Computed values

We ran DFT (r2SCAN) on Na substituting for Ag in chalcopyrite AgInSe2 (I-42d) (1 in 8) and found that its substitutional energy is -1.74 eV.
When an In(Nb) center in 2H-niobium disulphide (1-in-8 replacement) is calculated with rVV10, the substitutional energy is 3.81 eV.